Formula  Symmetry  Functional  Result
K2TeO4  I-42m  DFT-LDA  formation energy -1.5 eV/atom
LaNiCu₂  R-3m  mBEEF  calculated band gap 0.0 eV